{"compound": "Zn2CdBeP4", "space_group": "Pc, no. 7", "method": "DFT-r2SCAN", "magnetic moment [μB per atom]": 0.00}
{"compound": "Sn3WO6", "space_group": "P-1", "method": "DFT-HSE06", "magnetic moment [μB per atom]": 0.00}
{"compound": "NbRbO3", "space_group": "Cmcm, no. 63", "method": "r2SCANh", "magnetic moment [μB per atom]": 0.00}
{"compound": "Hg2GeS2", "space_group": "P-4m2, no. 115", "method": "r2SCAN+rVV10", "magnetic moment [μB per atom]": 0.00}